According to DFT (r2SCAN), the (103) surface of tetragonal V₃Zn₂ (I4/mmm) (terminated by V over Zn, V and Zn) has a magnetization integrated within the sphere around each topmost V atom of 1.50 Bohr magnetons.